DFT results

monoclinic ZrO2, Nb_Zr–H_i complex, charge -1, spin 1/2, about C1 symmetry, nucleus: O with 2 Zr at 2.03 to 2.14 Å and 1 Nb at 2.08 Å, 2.08 Å from the atom with the most spin; PBEsol on HSE06 geometries; isotropic ¹⁷O hyperfine coupling a: 5.13 MHz; axial ¹⁷O hyperfine coupling b (A∥ = a + 2b): -2.62 MHz; quadrupole coupling eQVzz/h of ¹⁷O: -0.97 MHz; net spin on the atom (in its Voronoi cell): 0.036 electrons
monoclinic HfO2 [P21/c, No. 14], Os_Hf, charge -3, spin 1/2, about C1 symmetry, nucleus: O with 2 Hf at 2.02 to 2.13 Å and 1 Os at 2.09 Å, 2.09 Å from the atom with the most spin; PBEsol on HSE06 geometries (remark: this charge is never the stable one); isotropic ¹⁷O hyperfine coupling a: 1.87 MHz; axial ¹⁷O hyperfine coupling b (A∥ = a + 2b): -1.62 MHz; quadrupole coupling eQVzz/h of ¹⁷O: -2.64 MHz; net spin on the atom (in its Voronoi cell): 0.015 electrons
ordered Hf0.5Zr0.5O2 [Pc, No. 7], Al_Hf–H_i complex, polar orthorhombic phase, Hf and Zr in alternate (001) planes, charge +1, spin 1/2, about C1 symmetry, nucleus: O with 2 Hf at 2.06 to 2.13 Å and 1 Zr at 2.19 Å, 2.59 Å from the atom with the most spin; DD-PBE0 on HSE06 geometries (remark: a lower, rearranged state exists); isotropic ¹⁷O hyperfine coupling a: -11.8 MHz; axial ¹⁷O hyperfine coupling b (A∥ = a + 2b): -15.4 MHz; quadrupole coupling eQVzz/h of ¹⁷O: 0.80 MHz; net spin on the atom (in its Voronoi cell): 0.089 electrons
alpha-Al2O3 [R-3c], Si on Al's site next to Si on Al's site, charge +1, spin 1/2, about C1 symmetry, nucleus: O with 3 Al at 1.81 to 1.91 Å, 2.29 Å from the atom with the most spin; PBEsol on HSE06 geometries (remark: this charge is never the stable one); isotropic ¹⁷O hyperfine coupling a: -100 MHz; axial ¹⁷O hyperfine coupling b (A∥ = a + 2b): -12.2 MHz; quadrupole coupling eQVzz/h of ¹⁷O: 2.15 MHz; net spin on the atom (in its Voronoi cell): 0.091 electrons
β-Ga2O3, C_O–Ca_Ga complex, charge 0, spin 1/2, on the O site with 3 Ga at a mean 1.91 Å and the Ga site with 6 O at a mean 2.00 Å, about C1 symmetry, nucleus: O with 1 C at 1.42 Å and 2 Ga at 1.91 to 2.18 Å, 1.42 Å from the atom with the most spin; hybrid DFT (HSE06); isotropic ¹⁷O hyperfine coupling a: -17.5 MHz; axial ¹⁷O hyperfine coupling b (A∥ = a + 2b): -23.5 MHz; quadrupole coupling eQVzz/h of ¹⁷O: -7.47 MHz; field-gradient asymmetry η: 0.52; net spin on the atom (in its Voronoi cell): 0.130 electrons; net s spin on the atom (in its PAW sphere): 0.003 electrons